Within r2SCAN+rVV10, GaLiK2As2 in Cmce, orthorhombic is found to have a magnetic moment of 0.00 μB/atom.
AlSiPo in R-3m, rhombohedral was studied in HSE06, where its computed least direct gap equals 1.43 eV and its computed band gap with spin-orbit coupling equals 1.09 eV.